Calculated properties

Crystal & Symmetry & Functional & Remark & Result \\
\hline
YScZr6Cu4 & I4mm, #107 & HSEsol & - & density of states within about 0.4 eV of the Fermi energy 0.660 states/eV per atom \\
Na2TaBiSe6 & R-3, #148 & PET-OMat-S (machine-learned potential) & doubtful: it relaxed to a cell whose proportions differ from the given one's by over 8% & V/N 27.3 Å³/atom \\